| formula | case | functional | remark | thermochemical threshold E_th(0 K) [eV] |
|---|---|---|---|---|
| ionizing electron–W(CO)4(N2) collision producing W(CO)3(N2) + CO⁺ + 2e in the gas phase | - | B2GP-PLYP-D3(BJ)//ωB97X-D3(BJ) | not checked against measurements | 15.99 |
| the gas-phase dissociative electron attachment e⁻ + SiF2(NH2) → SiF2⁻ + NH2 | - | PBE0-D3(BJ)//ωB97X-D3(BJ) | not checked against measurements | 2.20 |
| gas-phase dissociative ionization e⁻ + SiMe3(NEtMe) → SiMe2(NEtMe)⁺ + CH3 + 2 e⁻ | - | r²SCAN-D4//ωB97X-D3(BJ) | not checked against measurements | 8.98 |
| gas-phase dissociative electron attachment e⁻ + MoCl5(OMe2) → MoCl4(OMe2) + Cl⁻ | - | ωB97M-V//ωB97X-D3(BJ) | not checked against measurements | -2.00 |
| gas-phase ion-pair formation e⁻ + TaCl3(NEtMe) → TaCl2(NEtMe)⁺ + Cl⁻ + e⁻ | - | PBE0-D3(BJ)//ωB97X-D3(BJ) | not checked against measurements | 7.53 |
| the gas-phase dissociative electron attachment e⁻ + InCl2(NEtMe) → InCl(NEtMe) + Cl⁻ | - | ωB97M-V//ωB97X-D3(BJ) | not checked against measurements | 0.16 |
| gas-phase dissociative electron attachment e⁻ + VO(OiPr) → V(OiPr)⁻ + O | - | ωB97M-V//ωB97X-D3(BJ) | not checked against measurements | 5.57 |
| gas-phase dissociative ionization e⁻ + GaF3(thf) → GaF3 + THF⁺ + 2 e⁻ | thf: tetrahydrofuran | r²SCAN-D4//ωB97X-D3(BJ) | not checked against measurements | 10.38 |